Simulation summary

InSbSe (Pm, #6) by HSE06+D3 → average volume per atom 34.0 Å^3/atom
scheelite-type AsLaO4, Ge_As center, 1 in 4 by r2SCAN → substitutional energy 1.38 eV
VNi2Zn (P4/mmm), (110) surface, 9.0 Å film by HSE06 → workfunction 4.43 eV
MgMnO2 (P21/m, #11), Mn_Mg (q = 0) center (site 2 of 2), 32-atom cell by r2SCAN → computed maximum gap around the Fermi energy 1.752 eV, computed E_gap (HOMO-LUMO) 1.752 eV
Ti2CuAl (P21/m), (001) surface, 7.5 Å film by PBEsol → electronic density of states near the Fermi level (within about 0.2 eV) 1.646 states/eV per atom
Mg2S2Te3Zn3 (Cm, #8), Va_Zn (q = 0) center (site 2 of 3), 30-atom cell, from the pure elements by LDA (remark: doubtful: it includes the strain energy of another functional's geometry) → defect formation enthalpy ΔH_f 2.44 eV
BiSbSc2 (Pbcm, #57) by HSE06 (remark: doubtful: it includes the strain energy of another functional's geometry) → ΔE_f -1.01 eV per atom
CoCrPt2 (I4/mmm, #139) by SevenNet-0 (machine-learned potential) (remark: not the ground state) → frequency of the lowest Γ-point optical mode (negative values denote imaginary frequencies) 77.11 cm^-1
In3Pd4 (R-3, #148), Sn_In center, 1 in 12 by r2SCAN → unit-cell edge length a 12.23 Å, lattice parameter c 5.583 Å, average nearest-neighbor distance at the 14-coordinate dopant site 3.027 Å, relative variation of the volume per atom 0.393 %
InRhU (P-62m, #189) by PBEsol → unit-cell edge length a 7.120 Å, lattice parameter c 4.110 Å, mass density 12.58 g/cm^3, mean nearest-neighbour (NN) spacing 2.797 Å, shortest nearest-neighbor distance 2.704 Å
(10-11) TaTi2 surface (P6/mmm, #191), 6.8 Å film by r²SCAN+SOC (remark: doubtful: it includes the strain energy of another functional's geometry) → surface energy γ 2.26 J/m^2
(100) MnPt2Ta surface (I4/mmm, #139), 5.8 Å film by PBEsol → mean nearest-neighbour (NN) spacing 2.702 Å, film thickness t from the outermost nuclear positions 4.228 Å, shortest nearest-neighbor distance 2.649 Å
(11-20) Co3Ir2Rh surface (P3m1, #156), 6.6 Å film by r2SCAN → electronic density of states near the Fermi level (within about 0.2 eV) 1.024 states/eV per atom, spin polarization near the Fermi level -22.30 %, maximum spin magnetic moment on a single atom 2.149 Bohr magnetons
NaCl-type CeO by r2SCAN → ΔE_f -3.06 eV per atom
CoNi (P-6m2, #187) by LDA → average volume per atom 10.0 Å^3/atom
H2Np (Fm-3m, #225) by MACE-MPA-0 (machine-learned potential) (remark: not the ground state) → average volume per atom 12.1 Å^3/atom
CeHg (Pm-3m, #221) by PBEsol → net spin moment 0.64 Bohr magnetons per atom
Fe5Si4W (P4/mmm, #123) by MACE-MPA-0 (machine-learned potential) → shear modulus (VRH average) 129.5 GPa, Young's modulus (Voigt–Reuss–Hill average) 333.8 GPa, second-order elastic constant C11 440.0 GPa, second-order elastic constant C12 163.1 GPa, second-order elastic constant C13 191.9 GPa, second-order elastic constant C33 395.6 GPa
HgK2Te2 (C2/m, #12) by HSE06 → computed electronic band gap 2.40 eV
La5Zn3 (P4/mmm, #123) by r²SCAN+SOC → electronic density of states near the Fermi level (within about 0.4 eV) 1.020 states/eV per atom
Au2Sn5Sr5 (C2/m, #12), Va_Sr (q = 0) center (next to 1 Au, 8 Sn and 5 Sr), 36-atom cell by r2SCAN → average outward movement of the atoms coordinating the defect site -0.112 Å, largest displacement magnitude among host-lattice atoms 0.484 Å
ZnO2 (Pa-3), (110) surface, 5.2 Å film by r2SCAN → electron affinity 3.92 eV
BiTi7 (I4/mmm, #139), Nb_Ti center (next to 4 Bi and 8 Ti), 1 in 28 by r2SCAN → electronic density of states near the Fermi level (within about 0.4 eV) 1.214 states/eV per atom
(11-20) MgSrZn2 surface (R-3m, #166), 4.6 Å film by HSE06 → computed electronic band gap 0.00 eV
Pt2ScZn3 (P6/mmm, #191), Va_Zn (q = 0) center, 36-atom cell, from the pure elements by r²SCAN+SOC → defect formation enthalpy ΔH_f 1.03 eV
Ag4As3SbSr2 (P-4m2, #115), Sb_i (q = 0) center, 30-atom cell by r2SCAN → largest displacement magnitude among host-lattice atoms 1.336 Å
(100) GeLaRu surface (P4/nmm, #129), 17.2 Å film by HISS → electronic density of states near the Fermi level (within about 0.2 eV) 0.534 states/eV per atom
Cu2GeSeTe2 (Cm), Zn substituting for Cu, 1 in 12 by PBEsol → computed E_gap (HOMO-LUMO) 0.000 eV
(11-20) O2SnV surface (R-3m, #166), 4.6 Å film by HSE03 → computed electronic band gap 0.00 eV
SrCo2Ga2 (I4/mmm), (100) surface, 4.1 Å film by SevenNet-0 (machine-learned potential) → surface energy γ 0.93 J/m^2
Al3Ti (R-3m, #166), Va_Al (q = 0) center (next to 9 Al and 3 Ti), 36-atom cell by TM → electronic density of states near the Fermi level (within about 0.4 eV) 0.605 states/eV per atom
MgZr3N4 (I4/mmm), (100) surface, 11.3 Å film by HISS → electronic density of states near the Fermi level (within about 0.2 eV) 0.215 states/eV per atom